pristine palladium (111) substrate, Mo atom (bonded to 6 C, and to Pd of the surface) of intact adsorbed Mo(CO)6, surface concentration Γ = 0.95 nm⁻² / r2SCAN+rVV10 (remark: at best metastable, as a reacted form is lower) / minimum bond distance r_min(Mo–C) 2.00 Å / distance from Mo to its farthest bonded C neighbor 2.38 Å / Mo(adsorbate)-Pd(surface) bond distance 2.83 Å / vertical position with respect to the top non-H surface atom prior to adsorption 2.4 Å